Simulation summary

Compound, Space group, Method, Remark, Result
C30H28N2NiS4, P-1, r²SCAN+rVV10, -, splitting of the top two valence bands 0.04 eV
Rh2ScSi, I4/mmm, r²SCAN, -, Drude plasma frequency 4.90 eV; Fermi velocity v_F (rms) 7.01 ×10⁵ m/s; ρλ 14.7 ×10⁻¹⁶ Ω m²; minimum unscreened plasma frequency 2.13 eV; Drude plasma energy (maximum over directions) 7.94 eV; ρλ along the most favorable axis 5.79 ×10⁻¹⁶ Ω m²
C21H17N, P-1, r²SCAN+rVV10, -, heat of formation 0.01 eV per atom
BiMnO8Pa2, I-4, r²SCAN, -, hole eff. mass (ab plane) 1.2 m0; c-axis hole effective mass 3.8 m0
C18H13NO2, P-1, r²SCAN+rVV10, -, effective electron mass at 10° to the [110] direction 14 m0; effective electron mass at 6° to the [1−10] direction 24 m0
Cu11GaLa, C2/m, r²SCAN, -, La 5d partial density of states at the Fermi level per eV per La atom 0.80; La 4f partial density of states at the Fermi level per eV per La atom 0.062; Cu 3d partial density of states at the Fermi level per eV per Cu atom 0.093; Ga 4s partial density of states at the Fermi level per eV per Ga atom 0.076; Ga 4p partial density of states at the Fermi level per eV per Ga atom 0.46
PTe2V2, R-3m, r²SCAN+rVV10, -, (ρλ)_max (worst transport axis) 210 ×10⁻¹⁶ Ω m²
AlAu4YZn2, R-3m, r²SCAN, -, volume-normalized absorption cross section of a small nanosphere in water (400–700 nm) 17 μm²/μm³; volume-normalized absorption cross section of a small nanosphere in water (700–1350 nm) 2.9 μm²/μm³
BaAu2O2, I41/amd, r²SCAN, -, V/N 19.1 A^3/atom
Am3TaO7, Cmcm, r²SCAN, -, Ta-site V_zz 24.9 ×10²¹ V/m²; η of the EFG at Ta 0.56; Ta NQCC (absolute value) 1910 MHz; highest nuclear quadrupole resonance frequency of tantalum 396 MHz
CaSc2Zn9, R-3m, r²SCAN, -, "width of the hyperbolic frequency range 0.00 eV; mean ε2 over 800–2500 nm (interband only, no Drude term) 43"
AsBiP2Zr4, P-6m2, r²SCAN, -, ε_2 at 3 eV excluding the intraband (Drude) term 15; ε_2 at 5 eV excluding the intraband (Drude) term 9.0
BiCrIn2S6, P21/m, r²SCAN+rVV10, -, V/N 23.4 A^3/atom
O6RbVW, P312, r²SCAN, -, V NQCC (absolute value) 4.51 MHz; highest nuclear quadrupole resonance frequency of vanadium 0.967 MHz; W-site V_zz -13.0 ×10²¹ V/m²; η of the EFG at W 0.00; O-site V_zz -1.81 ×10²¹ V/m²; η of the EFG at O 0.28
AgBiO2, P21/m, r²SCAN + SOC, -, spin splitting of the valence band 0.00 meV; valence-band spin-splitting coefficient α 0.00 eV Å; conduction-band spin splitting 0.00 meV; k-linear conduction-band spin-splitting coefficient 0.00 eV Å
C20H18Br4Cl2I2N2O2, P-1, r²SCAN+rVV10, -, N NQCC (absolute value) 0.722 MHz; highest nuclear quadrupole resonance frequency of nitrogen 0.651 MHz; I-site V_zz -7.77 ×10²¹ V/m²; η of the EFG at I 0.98; I NQCC (absolute value) 129 MHz; highest nuclear quadrupole resonance frequency of iodine 34.3 MHz
HfPd2Ti, P4/mmm, r²SCAN, -, Ti-site μ_spin magnitude (incl. SOC) 0.93 μB
Co2Zn3Ga7, C2/c, r²SCAN, -, heat of formation -0.09 eV per atom
CaN3Ti2, Immm, r²SCAN, -, ε_2 at 3 eV excluding the intraband (Drude) term 6.2; ε_2 at 5 eV excluding the intraband (Drude) term 6.5
Mo6PbS8 Chevrel phase, -, r²SCAN, -, centroid of the occupied S 3p PDOS (E_F = 0) -3.72 eV
CaPd6Si4, P-6m2, r²SCAN, -, (ρλ)_max (worst transport axis) 24.1 ×10⁻¹⁶ Ω m²
CrLaO6Pd, P-31c, r²SCAN, -, mean atomic spin moment of chromium including its induced spin density 1 μB
Pt5Ge, C2/m, r²SCAN, -, V/N 15.3 A^3/atom
Ni6Zn5Zr, P2/m, r²SCAN, "metallic, and in good metals electrons carry most of the heat", bulk/shear modulus ratio 3.16; speed of sound (longitudinal) 5.17 km/s; transverse elastic wave velocity v_t 2.44 km/s; mean sound speed 2.75 km/s; Debye temperature 354 K; amorphous limit of the lattice thermal conductivity 1.0 W/m-K
CdI6Np, P-31m, r²SCAN+rVV10, -, mean atoms-in-molecules (AIM) charge on Cd 0.85 e; mean atoms-in-molecules (AIM) charge on Np 1.88 e; mean atoms-in-molecules (AIM) charge on I -0.46 e
CdGa4As4S, R3m, r²SCAN, -, mean atoms-in-molecules (AIM) charge on Cd 0.80 e; mean atoms-in-molecules (AIM) charge on Ga 0.80 e; mean atoms-in-molecules (AIM) charge on As -0.76 e; mean atoms-in-molecules (AIM) charge on S -0.95 e
InIrO6Sr2, C2/m, r²SCAN, -, effective mass of electrons at an angle of 10° to the normal of the ab plane 5.2 m0; electron effective mass m_e* along the b direction 8.7 m0; effective electron mass at 10° to the a direction 8.7 m0
K2LaPaTe4, P2/m, r²SCAN+rVV10, -, mean atoms-in-molecules (AIM) charge on K 0.79 e; mean atoms-in-molecules (AIM) charge on La 1.71 e; mean atoms-in-molecules (AIM) charge on Pa 1.80 e; mean atoms-in-molecules (AIM) charge on Te -1.27 e
Na2P2Th, P-3m1, r²SCAN shifted to the HSE06 gap, -, n(E ⊥ c) at 589 nm 3.90; n_c(589 nm) 3.17
PtInSb, P4/nmm, r²SCAN, -, reflectivity (450 nm) 53 %; reflectivity (550 nm) 47 %; reflectivity (633 nm) 52 %; reflectivity (650 nm) 53 %
C10H12N2O11S2U, P-1, HSE, -, theoretical smallest valence-to-conduction band separation at the same k-point 4.14 eV; theoretical SOC-corrected band gap 3.91 eV; theoretical lowest direct bandgap including spin-orbit interaction 3.91 eV
O4RhV, Cmcm, r²SCAN shifted to the HSE06 gap, -, refractive index in the long-wavelength limit 2.48; ion-clamped dielectric constant 6.15; refractive index n (λ = 589 nm) 2.65; birefringence in the long-wavelength limit 0.173; birefringence at 589 nm 0.192; direct optical absorption onset E_onset at 1 μm⁻¹ 2.93 eV